Calculated properties

When LiCoSe2 (R-3m) is calculated with HSE03, the computed band gap is 0.89 eV. When Pt₂SeO (P4/mmm) is calculated with MVS, the computed band gap is 0.00 eV. We ran rMS-RPBEl on the La-Ir-Pd compound LaIrPd (Imma) (+4.5% biaxial strain in the (001) plane) and found that its computed band gap is 0.00 eV. We ran DFT-HSE06 on Pt6GaGe (I-42m) (+1.6% biaxial strain in the (001) plane) and found that its computed band gap is 0.00 eV. We ran DFT-HSE06 on Ba₃As₂N (P6̄2m) and found that its computed band gap is 0.86 eV. When CdSnZn2Te4 (I-4) (+1.5% biaxial strain in the (001) plane) is calculated with CAM-B3LYP, the computed band gap is 3.06 eV. We ran HSE06+D3 on C₆H₁₄N₄O₄S₂ (P1̄) (at 2 GPa) and found that its computed band gap is 3.62 eV. We ran WC on the Ir-Mn compound IrMn (P4/mmm) (+3.6% shear strain between [110] and [001]) and found that its computed band gap is 0.00 eV. When the lead oxide Pb₃O₄ (P2₁/c) is calculated with DFT-HSE06, the computed band gap is 2.71 eV. Experimentally, Pb3O4 (red lead, P42/mbc) has a band gap of 2.14 eV. When the Sc-Pd-Au compound Sc₂Pd₃Au₄ (C2/m) is calculated with r2SCAN+SOC, the computed band gap is 0.00 eV. When WRh3 (P63/mmc) is calculated with HSEsol, the computed band gap is 0.00 eV. We ran DFT-PBEsol on B₂AsBi (R3m) (remark: doubtful: the gap is so narrow that the bands may be crossed or inverted) and found that its computed band gap is 0.14 eV. We ran HISS on C₁₄H₁₈Ag₂Cl₄N₂ (C2/m) (-3% biaxial strain in the (001) plane) and found that its computed band gap is 1.55 eV. When SrAuIn (Pnma) (+2.25% biaxial strain in the (001) plane, other dimensions held) is calculated with DFT-HSE06, the computed band gap is 0.00 eV. When the zirconium bismuth phosphide Zr₃Bi₂P (Cmcm) is calculated with DFT-r2SCAN, the computed band gap is 0.00 eV. When the lithium niobium oxide LiNb₁₃O₃₃ (C2/m) (+0.75% shear strain between [100] and [010]) is calculated with r2SCAN+D3(BJ) (remark: doubtful: the cells may differ in a second way, such as a distortion that only some of them made, so their differences needn't come from the stated change), the computed band gap is 2.25 eV. We ran DFT-PBEsol on the zirconium aluminum gallium oxide Zr₁₂AlGaO₂ (R3̄) (+0.5% biaxial strain in the (0001) plane) and found that its computed band gap is 0.00 eV. When the Pu-Ir compound Pu₂Ir (P6̄2m) is calculated with DFT-PBEsol, the computed band gap is 0.00 eV. When PtTiGeSi (P4mm) is calculated with DFT-HSE06, the computed band gap is 0.00 eV. We ran v2-sregTM on V₂CSb (P6₃/mmc) and found that its computed band gap is 0.00 eV. When NbIrCoCu (F-43m) is calculated with DFT-r2SCAN, the computed band gap is 0.00 eV. When the La-Rh-In-Pb compound La₂RhIn₄Pb₂ (I4/mmm) is calculated with rev-vdW-DF2, the computed band gap is 0.00 eV. We ran DFT-r2SCAN on the silver aluminum sulfide AgAlS₂ (P3m1) (+3% shear strain between [1-100] and [0001]) and found that its computed band gap is 2.29 eV. As measured, unstrained AgAlS2 (chalcopyrite, I-42d) has a band gap of 3.13 eV. When Cs₂KCrBrCl₅ (I4mm) is calculated with BLYP, the computed band gap is 1.62 eV. When PbBPO₅ (P3₁21) (at 6 GPa) is calculated with r2SCANh, the computed band gap is 6.11 eV. We ran evGW@r2SCAN on the calcium tin selenide Ca₂SnSe₄ (Cmmm) and found that its computed band gap is 1.88 eV. We ran DFT-HSE06 on Hg₄ZnSeTe₄ (I4̄m2) (-2% biaxial strain in the (001) plane) and found that its computed band gap is 0.17 eV. We ran DFT-PBEsol on LaCN₂Cl (P2₁/m) and found that its computed band gap is 3.32 eV. We ran TM on Ni2CoCuIn2 (P3m1) (+1.5% biaxial strain in the (0001) plane) and found that its computed band gap is 0.00 eV. When KCN (R3m) is calculated with TM, the computed band gap is 4.99 eV. When layered perovskite K₂MnF₄ is calculated with DFT-HSE06, the computed band gap is 3.78 eV. When the neptunium ruthenium germanide NpRu₂Ge₂ (I4/mmm) is calculated with HISS, the computed band gap is 0.00 eV.